DFT results

Crystal & Symmetry & System & Theory & Remark & Result \\
\hline
molybdenum hemicarbide & Pbcn & Zn$_{i}$ defect & RPBE on r2SCAN geometries & not checked against measurements & E$_{sol}$(Zn) vs. bulk Zn 4.48 eV \\
an extra Co atom in amorphous GeSe & - & charge +2, Fermi level at mid-gap, mean over cells' lowest sites & r2SCAN+rVV10 on r2SCAN geometries & not checked against measurements; a learned potential made the glass & solution energy with bulk cobalt as the reference state 0.30 eV; solution energy relative to a free Co atom -4.59 eV \\
NbAl3 & I4/mmm & Os on Nb's site & PBEsol on r2SCAN geometries & not checked against measurements & defect formation energy of dissolved Os, chemical potentials fixed by bulk Os and bulk Nb 1.40 eV \\
W2C & P-31m & Os on C's site, the lowest of the inequivalent sites & optB86b-vdW on r2SCAN geometries & not checked against measurements & defect formation energy of dissolved Os, carbon chemical potential from diamond, Os from its bulk 5.08 eV \\